Calculated properties

Q: What does LDA give for an atomically thin sheet of orthorhombic CuGeO<sub>3</sub> [Pmma] (2 layers) (remark: not the ground state)?
A: The largest spin moment on one atom is 0.000 μB.

Task: estimate the r²SCAN+rVV10 result for a (100) slab of MoIr<sub>2</sub>Co [I4/mmm] (5.7 Å film).
Answer: work function 5.0 eV

Task: estimate the r2SCAN result for Se<sub>Zn</sub> (site 1 of 2) in Zn<sub>3</sub>Ta<sub>2</sub>O<sub>8</sub> [C2/c] (1 in 6).
Answer: lattice constant a 9.131 Å, lattice constant b 8.563 Å, lattice constant c 9.403 Å, mean distance from the doped site to its 4 nearest neighbours 2.234 Å and change in volume per atom 4.059 %

Q: What does r2SCAN give for neutral Vac<sub>Ba</sub> in Ba<sub>2</sub>Rh [P-3m1] (27-atom cell, Ba-rich) (remark: doubtful: two programs disagree under PBEsol)?
A: The defect formation energy is 2.5 eV.

Task: estimate the r²SCAN+rVV10 result for Sn<sub>Si</sub> (3-fold site) in ScRhNiSi<sub>3</sub> [C2/m] (1 in 24).
Answer: density of states within about 0.4 eV of the Fermi level 0.349 states/eV per atom

Q: What does PET-OMat-S (machine-learned potential) give for VPt<sub>7</sub> [I4/mmm]?
A: The volume is 15 Å³ per atom.

Q: What does PET-MAD-S 1.6 (machine-learned potential) give for a (110) slab of Tl<sub>2</sub>GeF<sub>6</sub> [Fm-3m] (12.0 Å film)?
A: The surface energy is 0.2 J/m².

Q: What does r2SCAN give for Al substituting for Fe (site 1 of 2) in Rb4K2Fe2O5 [Cm] (1 in 4)?
A: The lattice constant a is 7.027 Å, the lattice constant b is 11.47 Å, the lattice constant c is 6.954 Å, the mean distance from the doped site to its 3 nearest neighbours is 1.760 Å and the change in volume per atom is 0.493 %.

Q: What does r2SCAN give for Mo<sub>4</sub>Cr<sub>3</sub> [P6/mmm]?
A: The density of states within about 0.4 eV of the Fermi level is 0.896 states/eV per atom.

Task: estimate the HSE06 result for a (10-10) slab of ScNiSn [P-62m] (18.5 Å film) (remark: doubtful: it includes the strain energy of another functional's geometry).
Answer: surface energy 1.6 J/m²

Task: estimate the LDA result for the (11-20) surface of Mo4C3 [R3m] (6.0 Å film).
Answer: density of states within about 0.2 eV of the Fermi level 0.630 states/eV per atom

Q: What does r2SCAN give for the (110) surface of Rh4CoGa5 [P4/mmm] (8.4 Å film)?
A: The net moment is 0.1 μB per atom.

Q: What does HSE06 give for a (100) slab of Ca<sub>2</sub>Pd<sub>2</sub>Cu [Immm] (6.4 Å film)?
A: The calculated band gap is 0.0 eV.

Task: estimate the MACE-MPA-0 (machine-learned potential) result for neutral Vac<sub>Au</sub> (site 5 of 5) in MgAu<sub>14</sub>Al [P4/mmm] (32-atom cell, from the pure elements).
Answer: defect formation energy 0.4 eV

Q: What does WC give for Mg<sub>3</sub>PdGa<sub>2</sub>Al<sub>3</sub> [P31m]?
A: The density of states within about 0.4 eV of the Fermi level is 0.352 states/eV per atom.

Task: estimate the HSE06 result for BaHo<sub>2</sub>PdO<sub>5</sub> [P4/mbm].
Answer: net moment 0.9 μB per atom